Ba2Ca2Fe4O9 [I4/mmm]
functional: r2SCAN
energy relative to competing phases: 41 meV per atom

GdSiZn [#194]
functional: r2SCAN
enthalpy of formation: -0.69 eV/atom

Mn3Ni2O12V3 [#1]
functional: r2SCAN+rVV10
magnetic moment per atom: 0.00 μB/atom

U3CS [P3m1]
functional: r2SCAN
enthalpy of formation: -0.60 eV/atom